Formula & Symmetry & Method & Result \\
\hline
K$_{2}$LiCuO$_{2}$ & Fmmm, No. 69 & HSE06 & calculated E$_{gap}$ 2.90 eV \\
NaOH & Amm2 & HSE06 & calculated E$_{gap}$ 5.13 eV \\
Na$_{2}$AuAs & Cmcm, No. 63 & r²SCAN & energy released on O$_{2}$ uptake 5.89 eV per molecule; first-step O$_{2}$ uptake by mass 7.5 % \\
NaFeF4 & C2/c & r2SCAN+U & calculated direct band gap 3.85 eV \\
La3As2O7Br & P42/mnm & r²SCAN & crystal density 5.25 g/cm³; energy above the convex hull of competing phases -17 meV/atom; cohesive energy (E$_{coh}$) 5.81 eV atom⁻¹ \\
SrLaPtH5 & P-6m2 & r²SCAN & average volume per atom 14.6 A^3/atom \\
PbCrS$_{2}$Cl & Pnma, No. 62 & PBE & net magnetization 0.60 μ_B/atom \\
Ta$_{3}$NiN & Cmcm, No. 63 & r²SCAN & calculated E$_{gap}$ 0.00 eV \\
RbZn$_{4}$Sb$_{4}$ & Cmmm, No. 65 & r2SCAN+rVV10 & average volume per atom 30.3 A^3/atom \\
Ca$_{5}$Sn$_{3}$ & I4/mcm, No. 140 & r²SCAN & average volume per atom 32.0 A^3/atom \\
RbNaLu$_{2}$Se$_{4}$ & R$\bar{3}$m, No. 166 & r2SCAN+rVV10 & ΔE for loss of solid elemental Se 3.86 eV per Se atom; first-stage gravimetric selenium release capacity 20.4 % \\
FeOs & Pm$\bar{3}$m, No. 221 & r²SCAN & E$_{f}$ 0.14 eV atom⁻¹ \\
tin(IV) fluoride & I4/mmm, No. 139 & r2SCAN+rVV10 & bulk modulus K 63 GPa \\
calcium orthovanadate & C2/m, No. 12 & r²SCAN & net magnetization 0.00 μ_B/atom \\
TiNbN$_{3}$ & R$\bar{3}$, No. 148 & r²SCAN & crystal density 5.49 g/cm³; cohesive energy (E$_{coh}$) 6.32 eV atom⁻¹ \\
VTcCl$_{6}$ & P$\bar{1}$, No. 2 & r2SCAN+U+rVV10 & crystal density 3.35 g/cm³ \\
Rh$_{2}$TiAl & P6$_{3}$/mmc, No. 194 & r²SCAN & E$_{f}$ -0.76 eV atom⁻¹ \\
SrMn$_{2}$O$_{4}$ & P2$_{1}$/m, No. 11 & r2SCAN+U+rVV10 & crystal density 4.72 g/cm³; energy above the convex hull of competing phases 23 meV/atom \\
W4Al & R-3m & PBE & crystal density 15.94 g/cm³; cohesive energy (E$_{coh}$) 7.40 eV atom⁻¹; D(E$_{F}$) 0.50 per eV per atom \\
V$_{3}$Os$_{4}$Si & Im$\bar{3}$m, No. 229 & r²SCAN & largest atom-resolved magnetic moment 0.84 Bohr magnetons; net magnetization 0.26 T; magnitude of the spin polarization at the Fermi level 67 %; energetic preference for ferromagnetism over the lowest-lying alternative ordering 21 meV per magnetic atom \\
Li2MgTiO4 & I-4m2 & PBE & calculated direct band gap 1.95 eV \\
Na$_{3}$Mn$_{4}$N$_{4}$ & P4/mmm, No. 123 & r²SCAN & E$_{f}$ -0.34 eV atom⁻¹ \\
Na$_{2}$BeSnS$_{4}$ & I$\bar{4}$2m, No. 121 & r2SCAN+rVV10 & crystal density 3.19 g/cm³; energy above the convex hull of competing phases 106 meV/atom; cohesive energy (E$_{coh}$) 3.73 eV atom⁻¹ \\
MnCuP & Pnma, No. 62 & r2SCAN linear response, Monte Carlo & Néel temperature from linear-response theory 662 K \\